compound  space group  system  method  remark  isotropic ²⁹Si hyperfine parameter A_iso [MHz]  anisotropic ²⁹Si hyperfine constant b (A∥ = a + 2b) [MHz]
alpha-quartz SiO₂  P3₂21, No. 154  C–O complex (C_Si–Oᵢ), charge +1, spin 1/2, about C1 symmetry, nucleus: Si with 4 O at 1.61 to 1.62 Å, 2.97 Å from the atom with the most spin  PBEsol on HSE06 geometries  the isotropic part lacks core polarization  0.50  -0.48
diamond cubic Si  Fd-3m  In on Si's site next to Sn on Si's site, charge 0, spin 1/2, about C3v symmetry, nucleus: Si with 4 Si at 2.35 to 2.36 Å, 5.86 Å from the atom with the most spin, mean of 3 alike  PBEsol on HSE06 geometries  the isotropic part lacks core polarization  -6.13  -1.93
4H-SiC  -  As–vacancy complex (As_Si–V_C), 4H polytype, charge 0, spin 1/2, on the hexagonal site of Si and the quasi-cubic site of C, about Cs symmetry, nucleus: Si with 3 C at 1.87 to 1.98 Å, 3.04 Å from the atom with the most spin, mean of 2 alike  DD-PBE0 on HSE06 geometries  the isotropic part lacks core polarization  -33.6  -5.56
Si2N2O  Cmc21  vacancy of N, charge +2, spin 1/2, about C1 symmetry, nucleus: Si with 1 O at 1.67 Å and 3 N at 1.71 to 1.72 Å, 5.17 Å from the atom with the most spin  PBEsol on HSE06 geometries  this charge is never the stable one; the isotropic part lacks core polarization  -10.3  -1.18
beta-Si₃N₄  -  Ge replacing N (Ge_N), charge +2, spin 1/2, on the N site with 3 Si at a mean 1.73 Å, about C1 symmetry, nucleus: Si with 3 N at 1.70 to 1.71 Å and 1 Ge at 2.23 Å, 2.23 Å from the atom with the most spin  hybrid DFT (HSE06)  this charge is never the stable one; the isotropic part lacks core polarization  -13.6  -4.40